Computed values

* gas-phase reaction RhCl3 + PH3 → Rh(PH2)Cl2 + HCl: ωB97M-V//ωB97X-D3(BJ) (remark: this method missed its lab check on transition metals' reaction enthalpies; a ground state's spin is unsure) H(products) − H(reactants) at 298 K -70.7 kJ/mol, ΔrG(100 °C, 1 bar) -73.3 kJ/mol, ΔrG(200 °C, 1 bar) -74.4 kJ/mol, ΔrG(300 °C, 1 bar) -75.8 kJ/mol, ΔrG(400 °C, 1 bar) -77.3 kJ/mol
* diamond cubic silicon, pair made of substitutional antimony and a silicon interstitial, magnetic moment 0 μB in charge state +1 and 1 μB in charge state 0, metastable configuration in charge states +1 and 0: HISS mass-weighted atomic displacement between the relaxed +1 and 0 charge states 1.16 amu^½ Å, max. atomic displacement, +1/0 0.09 angstrom
* underdense amorphous InGaZnO4 of density 4.75 g/cm³, Ga atom (bonded to 4 O; 3.61 Å from the defect) at an O vacancy holding two H (charge 0; as two H on metals; the missing O was bonded to 2 In, 1 Ga and 1 Zn; nearest metals In at 2.0 Å, Ga at 2.3 Å, Zn at 2.6 Å, In at 2.6 Å and Zn at 3.5 Å): r2SCAN (remark: not checked against measurements; a learned potential made the glass; includes a lasting rearrangement of the glass; with the core hole its sign may differ) Ga 1s BE shift (initial state only) vs. mean Ga BE of the defect-free film 0.28 eV, initial-state ΔBE(Ga 1s) vs. the same atom without the defect 0.25 eV
* Ge(111) with every top Ge atom bearing a single H, etch step (*Ge)3GeCl + H2O(g) → (*Ge)2GeCl(OH) + *GeH (H2O breaking the Ge-Ge back bond), in-plane supercell area: 1.25 nm2: rev-vdW-DF2//r²SCAN+rVV10 (remark: not checked against measurements) adsorption energy before reaction (negative if bound) -0.20 eV, reaction energy relative to the separated reactants 0.83 eV
* gallium nitride (F-43m), under uniaxial tension along [100], all other stress components relaxed: RPBE (remark: the same calculation in r2SCAN missed its lab check; in r2SCAN an instability sets in before the peak) ideal tensile strength (first maximum of the true stress) 59.9 GPa
* clean (001)-oriented C54 TiSi2 surface, C atom (bonded to O and Co, and to 2 Si and Ti of the surface; one of 4 alike) of intact adsorbed dicobalt hexacarbonyl tert-butylacetylene, adsorbate coverage of 0.64 per nm²: r²SCAN ΔSCF on r²SCAN+rVV10 geometries (remark: not checked against measurements; the thin slab distorts; the surface is metastable, as it has a lower form; partly dissociated, with a bond stretched by over 18%) core-level C 1s binding-energy shift (relative to C bonded to O and Co in gaseous CCTBA, a mean over 6 such atoms, after adding the adsorbate-free surface's work function) -4.95 eV, initial-state part of the C 1s shift (relative to C bonded to O and Co in gaseous CCTBA, a mean over 6 such atoms, after adding the adsorbate-free surface's work function) -1.53 eV, final-state (screening) part of the C 1s shift (relative to C bonded to O and Co in gaseous CCTBA, a mean over 6 such atoms, after adding the adsorbate-free surface's work function) -3.42 eV
* F-43m SiGe with [Mg_Si] = 1.5×10²¹ cm⁻³ (6.25% of Si sites), ordered alloy, periodically repeated neutral dopants, lattice constants fixed at the undoped r2SCAN values, no SOC: r2SCAN (remark: not checked against measurements) Ω_cell × rms hole–dopant matrix element Mkk′ for k and k′ 0.80 Å⁻¹ apart at 0.36 eV from the band edge 200 eV Å³
* bilayer MoSSe at the midpoint between AbA/BcB and AbA/CaC stacking (bottom layer Se-Mo-S, top layer S-Mo-Se, read upward), +2% in-plane biaxial strain, sites labeled bottom to top, uppercase for anions and lowercase for cations: LDA (remark: not checked against measurements) energy difference ΔE with respect to the AbA BcB stacking order 22.56 meV per unit cell, interlayer separation measured between the facing planes of atoms 2.951 angstrom
* an extra V atom in amorphous W4N, relaxed from the largest voids, mean over sites: RPBE on r²SCAN geometries (remark: the same calculation in r2SCAN missed its lab check; a learned potential made the glass; some hops end in hardly any well; single hops understate the barrier to diffusion) minimum migration energy for one hop 1.50 eV, transition-state solution energy for the easiest hop, relative to bulk vanadium 1.61 eV
* α-Al2O3 (0001) (hydroxylated, bridging OH: 15.3 nm⁻²), C atom (in C3NiO3; bonded to O and Ni; one of 3 alike) of the adsorbed product of the step Ni(CO)4 → Ni(CO)3* + CO, adsorbate coverage of 0.73 per nm²: HSE06 ΔSCF on r²SCAN+rVV10 geometries (remark: not checked against measurements; the product may have lower forms; less sure, as electrons probably drifted into a level that the hole pulls down) C 1s CLS vs. gaseous Ni(CO)4 (C site bonded to O and Ni) -2.12 eV
* beta-gallium(III) oxide, arsenic at the gallium position, 4-coordinate Ga site, mean Ga–O bond length 1.84 Å, spin-only moments 0 μB (charge +2) and 1 μB (charge +1): DD-r²SCAN (remark: one charge is never the lowest (negative U); the host also self-traps holes; from an extrapolated curve; such barriers missed their lab check, and real ones can be far lower) Marcus hole-capture barrier, q = +1 0.49 eV
* amorphous In-Ga oxide (In:Ga = 1:1), O atom (bonded to 2 In and 1 Ga; 3.06 Å from the defect) at an O vacancy with one H 3.2 Å away (charge -1; as H on metal; the missing O was bonded to 1 In and 2 Ga; the metals nearest to the vacant site are In at 1.7 Å, Ga at 1.7 Å, Ga at 2.2 Å, Ga at 2.6 Å and Ga at 3.5 Å): LAK on r²SCAN geometries (remark: such values missed their lab check; a learned potential made the glass; metals trap two of the electrons, and in HSE06 such forms are almost never as stable as charge +1; includes a lasting rearrangement of the glass) ¹⁷O C_Q 5.02 MHz
* AbbA-BccB-CbbC-AccA-stacked 4-layer GaS, stacking order: bottom → top, anions: uppercase: r²SCAN+rVV10 (remark: not checked against measurements) binding energy per pair of adjacent layers 15.58 meV Å⁻², potential step (top vacuum minus bottom vacuum) 0.0 mV, perpendicular 2D polarization P⊥ (positive from bottom to top) 0.000 pC/m
* amorphous In-Zn-O with In:Zn = 1:2, O atom (bonded to 2 In and 2 Zn; 2.76 Å from the defect) at an O vacancy (charge +2; the missing O was bonded to 2 In and 2 Zn; nearest metals Zn at 2.2 Å, Zn at 2.7 Å, In at 2.8 Å, In at 3.0 Å and Zn at 3.1 Å): HSE06 on r²SCAN geometries (remark: such values missed their lab check; a learned potential made the glass) ¹⁷O C_Q -1.83 MHz
* (10-10) LaCl3, reaction La(OCH3)2* + Cl* + CH3OH(g) → La(OCH3)3* + HCl(g) at a top La atom (originally bonded to 8 Cl), in-plane supercell area: 1.96 nm2: RPBE//r²SCAN+rVV10 (remark: not checked against measurements; a state may be metastable) reaction energy of the ligand's uptake 0.78 eV
* Mo3Al (Pm-3n), free-standing 0.56 nm diameter [100] nanowire, 8 atoms per repeat, as Al2Mo6, 300 K, current along the wire: r2SCAN (remark: not checked against measurements; another spin state competes) G_ball (ΔEF = -0.2 eV) 4.71 G₀, G_ball (ΔEF = -0.1 eV) 4.90 G₀, G_ball (ΔEF = +0.1 eV) 4.35 G₀, G_ball (ΔEF = +0.2 eV) 5.58 G₀
* (101)-oriented alpha-cristobalite SiO2 with a silanol number of 4.9 OH/nm2 (all single silanols), reaction Y-O-H* + SiH3(NiPr2) → Y-O-SiH3* + HNiPr2 (next cycle's ligand exchange; following O-H* + YCp3 → O-Y(C5H5)2* + CpH and then O-Y(C5H5)2* + H2O → O-Y(C5H5)(OH)* + CpH and then O-Y(C5H5)(OH)* + H2O → O-Y(OH)2* + CpH; the grafted Y is bonded to three O and one OH of the surface), computational cell spanning 1.63 nm^2: r²SCAN+rVV10 (remark: a surface group had already gained or lost an atom, unlike in the equation; the reference surface relaxed to a lower form; the starting fragment isn't quite the equation's) vibrational zero-point contribution to the energy barrier from the adsorbed state -0.11 eV, ZPE(TS) − ZPE(separated reactants) -0.03 eV, ΔZPE_ads (pre-reaction state) 0.07 eV, ΔZPVE from isolated reactants to isolated products 0.06 eV
* gas-phase reaction SiH2ClOH + H2O → SiH2(OH)2 + HCl: transition-state theory with Eckart tunneling on PBE0-D3(BJ)//ωB97X-D3(BJ) (remark: the same calculation in ωB97M-V missed its lab check on rates) log10 of the high-pressure-limit rate constant (cm³ molecule⁻¹ s⁻¹) at 100 °C -23.3, log10 of the high-pressure-limit rate constant (cm³ molecule⁻¹ s⁻¹) at 200 °C -21.3, log10 of the high-pressure-limit rate constant (cm³ molecule⁻¹ s⁻¹) at 300 °C -20.0, log10 of the high-pressure-limit rate constant (cm³ molecule⁻¹ s⁻¹) at 400 °C -19.1
* F adatom on Ru(0001) precovered with 3.9 CN per nm², periodic surface cell of 1.02 square nanometres: rev-vdW-DF2 q_ads (Bader) -0.58 e, ΔΦ_ads 0.30 eV, ω_max of the adsorbate (harmonic) 495 cm-1
* amorphous phase of Al2SiO5, reaction Si-O + H2 → Si-H + H-O of one molecule with one Si-O bond, single typical site, bond length 1.64 Å, target Si coordination: 4 O, leaving O coordination: 1 Si and 2 Al, angles to the bond at O: 128°, 132°: r²SCAN on r²SCAN+rVV10 geometries (remark: barely checked against measurements; a learned potential made the glass; other bonds change too; probably about 0.2 eV too low, to judge by coupled cluster on molecules; the search is unsure in glasses with a metal) ΔE‡ (relative to the separated gas molecule and glass) 2.88 eV, E_act with respect to the molecule's most favorable state next to the bond 2.68 eV
* amorphous Ga-Zn oxide (Ga:Zn = 1:2), O atom (neighbours Ga at 1.83 Å (which has 4 O), Zn at 1.94 Å (4 O), Zn at 2.01 Å (4 O)), defect-free, quenched sample 6, 1 eV broadening, energy scale calibrated to ZnO's measured peak: LAK with a full core hole on r²SCAN geometries (remark: not checked against measurements; a learned potential made the glass) cross section at the 1st of 4 maxima in the O K-edge NEXAFS spectrum 1.03 Mb, oxygen K-edge photoabsorption cross section at peak 2 of 4 0.87 Mb, O K-edge XAS peak height (absolute cross section, 3rd of 4 peaks) 0.50 Mb, O K-edge absorption cross section at the 4th of 4 peaks 0.41 Mb
* interstitial H near the interface of orthorhombic HfO2(100) on amorphous SiO2, 6.1 Å into the orthorhombic HfO2 from interface 2, bonded to 1 O at charge +1, bonded to 2 Hf at charge -1: HSE06 (remark: one site in one model; the H stays a proton, with its electrons on the stack's own atoms; this method missed its lab check) isotropic 177Hf hyperfine splitting constant of the atom bearing the most spin density, in the 0 charge state 3.2 MHz
* silicon carbide (P6_3mc), recoiling Si atom, 4H, [1 -0.61 -0.39 0.7] PKA from one of the symmetry-inequivalent sites, CN = 4 (C), 192-atom box, 0 K, 33° off a NN direction, impact parameter b = 0.7 Å for Si at 3.0 Å downrange: r²SCAN molecular dynamics highest kinetic energy reached by any atom except the primary knock-on atom after a recoil of 11.9 eV 2.4 eV, highest kinetic energy reached by any atom except the primary knock-on atom after a recoil of 14.3 eV 2.9 eV, highest kinetic energy reached by any atom except the primary knock-on atom after a recoil of 17.2 eV 3.5 eV, highest kinetic energy reached by any atom except the primary knock-on atom after a recoil of 20.6 eV 4.1 eV, highest kinetic energy reached by any atom except the primary knock-on atom after a recoil of 24.8 eV 4.9 eV, highest kinetic energy reached by any atom except the primary knock-on atom after a recoil of 29.7 eV 5.6 eV
* hydroxylated m-HfO2(-111) with terminal and bridging OH coverages of 2.3 and 2.3 nm⁻², Hf atom (bonded to 12 C) of intact adsorbed HfCp2Me2, adsorbate coverage of 0.76 per nm²: r²SCAN ΔSCF on r²SCAN+rVV10 geometries (remark: its lab check passed, but had no case like this; its calibration, in a metal, may not carry over; less sure for a transition metal in a compound) Hf 4f7/2 BE (vs. E_vac of the adsorbate-free surface, one-point calibration to experiment) 21.01 eV